DFT results

| formula | symmetry | method | remark | highest zone-center phonon [cm-1] |
|---|---|---|---|---|
| intermetallic ScTiAg | #129 | PET-OMAD-S (machine-learned potential) | without LO-TO splitting | 283 |